DFT results

amorphous GeS2, reaction S-S + CH3OH → S-OCH3 + H-S of one molecule with one S-S bond, at one 2.05 Å bond picked as typical, with the attacked S bonded to 1 S and 1 Ge, and the leaving S to 1 S and 1 Ge at an angle of 93° to the bond, before the molecule comes by r2SCAN+rVV10 (remark: a learned potential made the glass) → Bader effective charge of the S being attacked -0.31 e, net Bader charge on the departing S -0.32 e